DFT results

LDA predicts that ordered NbSe₀.₅S₁.₅ (No. 8) (remark: doubtful: it includes the strain energy of another functional's geometry) has a formation energy of -1.2 eV/atom.

LDA gives NiCo₂Sn₂ (No. 187) (remark: not the ground state) a net magnetic moment of 0.3 μB/atom.